compound	space group	theory	Debye characteristic temperature from elastic data [K]
hexagonal ScCuIn	P6₃/mmc, hexagonal	DFT-HSE06	346.6
orthorhombic ordered In₀.₈Ga₀.₂As	Imm2, orthorhombic	PET-OMat-S (machine-learned potential)	245.9